Computed values

a Sb adatom on Ir(111) (before reaction with the surface) was studied in DFT (PBEsol) (remark: the same calculation in r2SCAN+rVV10 missed its lab check), where its binding energy against the free atom (positive if bound) equals 4.97 eV.
a single Re adatom on bare InP(110) (including any reaction with the surface) was studied in DFT (PBEsol) (remark: the same calculation in r2SCAN+rVV10 missed its lab check; it reacts with the surface, and a lower structure may well be missing), where its binding energy against the free atom (positive if bound) equals 5.62 eV.
Within DFT (PBEsol), one Sb adatom on O/W(110) (θ_O = 0.5 ML, 2×1 order, O in threefold hollows) (before reaction with the surface) (remark: the same calculation in r2SCAN+rVV10 missed its lab check) is found to have a binding energy against the free atom (positive if bound) of 3.70 eV.
a single Co adatom on β-Si3N4(10-10) with 4.5 NH2 and 4.5 NH per nm² (before reaction with the surface) was studied in DFT (PBEsol) (remark: the same calculation in r2SCAN+rVV10 missed its lab check; may include a change of the surface itself), where its binding energy against the free atom (positive if bound) equals 1.28 eV.
a single Mn adatom on hydroxylated monoclinic HfO2(-111), with 2.3 terminal OH and 2.3 bridging OH per nm² (before reaction with the surface) was studied in HSE06+D3(BJ)//r²SCAN+rVV10 (remark: the same calculation in r2SCAN+rVV10 missed its lab check), where its binding energy against the free atom (positive if bound) equals 0.99 eV.